First-principles data

LDA predicts that SrPtZn (Ima2) (+0.8% biaxial strain in the (001) plane) has a mean density of states in a window of roughly ±0.2 eV centred on E_F of 0.417 states/eV per atom.

LDA gives ScAlAs2 (P3m1, #156) a wavenumber of the lowest-lying optical phonon at the Brillouin zone centre (negative if imaginary) of 48.37 1/cm.

r²SCAN gives Sn3Sb2 (Pn-3m) (on the lattice of Sn3As2) (remark: doubtful: the k-mesh, or the interpolation on it, may be too coarse) a mean density of states in a window of roughly ±0.2 eV centred on E_F of 0.458 states/eV per atom.

When MnTe (NiAs type, P63/mmc) is measured, the ordered moment is 5 μB (for Mn). PBEsol gives MnTe (manganese monotelluride) (Fm-3m, #225) (remark: not the ground state) a N(E_F) of 0.752 states/eV per atom, a ⟨v_F⟩ of 5.184 10⁵ m/s, an electron spin polarization in an energy window around E_F of -37.55 % and a highest spin moment of any atom of 3.892 μ_B.

rev-vdW-DF2 gives Ti2Ag (I4/mmm, #139) a V/N of 17 Å³ per atom.

WC predicts that LiLaVAs2 (Pmmm, #47) (spins alternating (100) planes) (remark: doubtful: it includes the strain energy of another functional's geometry) has a total energy referenced to the ferromagnetically initialised calculation of 68.02 meV per V atom.

PBE+D3(BJ) gives BeZnS2 (P3m1, #156) a m_e* of 0.64 m₀.

In the lab, HfSi (Pnma) shows a formation enthalpy of -142 kJ/mol (298 K). PBE gives HfSi (hafnium monosilicide) (Cmcm, #63) a ΔH_f of -0.5 eV/atom.